Compound	System	Functional	Remark	Molecular adsorption energy (negative if bound) [eV]
methylated a-SiO₂ slab modeling SiOCH, bearing 2.8 Si-CH₃ groups and 1.4 OH groups per nm²	tetrakis(dimethylamido)hafnium adsorbed on a full inhibitor layer of acetic acid (bound by AcOH + OH* → C2H3O2* + H2O; 0.7 per nm²), lateral cell area: 1.45 nm²	ωB97M-V//r2SCAN+rVV10	not checked against measurements; one patch of a glass that a learned potential made; the slab may have a lower form	-0.90
clean W(110) surface	MoF6 adsorbed, lateral cell area: 1.13 nm²	r2SCAN+rVV10	-	-3.48
clean Cu(100) surface	HfCl4 adsorbed on a full inhibitor layer of (dimethylamino)trimethylsilane (bound by SiMe3(NMe2) → SiC5H14N* + ½ H2; 2.0 per nm²), lateral cell area: 1.01 nm²	rev-vdW-DF2//r2SCAN+rVV10	not checked against measurements; it binds more strongly between the inhibitors	-0.74
amorphous Si3N4 with 4.3 NH2 and 4.3 NH per nm²	CF3COOH adsorbed, 1.16 nm² cell	r2SCAN+rVV10	not checked against measurements; one patch of a glass that a learned potential made; the slab has a lower form	-0.96